Calculated properties

Formula; Symmetry; System; experiment; Functional; Theoretical band gap [eV]
orthorhombic Cu2CsI3; Cmcm; -; -; r2SCANh; 3.12
cubic CuLiRb2Cl6; Fm-3m; -; -; r2SCAN+rVV10; 0.39
cubic Al5AgS8; F-43m; -; -; HSE; 2.39
iridarsenite (iridium diarsenide); -; -; optical gap = 1.0 eV (arsenopyrite type, powder, 298 K, approximate value, diffuse reflectance); HSE; 1.35
tetragonal RhRuEuP2; I-4m2; -; -; r²SCAN; 0.00
LaHf2N3; P-3m1; no spin; -; r²SCAN; 0.00
tetragonal Ga2InOs; P-42_1m; -; -; r²SCAN; 0.38
trigonal AlMg2BiS5; P3m1; -; -; DD-RSH-CAM with spin-orbit coupling; 2.23
monoclinic Ra3As2S8; C2/c; -; -; DD-RSH-CAM with spin-orbit coupling; 3.22
monoclinic Cu2NaRbO4; P2_1/m; -; -; r2SCAN+rVV10; 0.99
tetragonal BeCdTe2; I-42d; -; -; HSE; 2.67
tetragonal Al4Mn3Si2; I4/mmm; -; -; r²SCAN; 0.00